Computed values

Task: estimate the DFT (PBEsol) result for ordered Hf<sub>0.25</sub>Zr<sub>0.25</sub>Ti<sub>1.5</sub>Mn [I4/mmm].
Answer: average volume per atom 15 Å³ per atom

Task: estimate the PBEsol+D3(BJ) result for Sr2SI2 [R-3m].
Answer: frequency of the lowest Γ-point optical mode (negative values denote imaginary frequencies) 51.12 cm^-1, average electronic part of the relative permittivity 4.427, direction-averaged n(0) 2.104 and refractive index difference n<sub>e</sub> − n<sub>o</sub> -0.004

Q: What does HSE06 hybrid DFT give for AlGaO<sub>3</sub> [C2/c]?
A: The heat of formation is -2.6 eV atom⁻¹.

Task: estimate the AM05+SOC result for Ir<sub>2</sub>Cu<sub>3</sub>Al<sub>3</sub> [P3m1] (+0.5% biaxial strain in the (0001) plane).
Answer: N(E) within ~0.2 eV of E<sub>F</sub> 0.332 states/eV per atom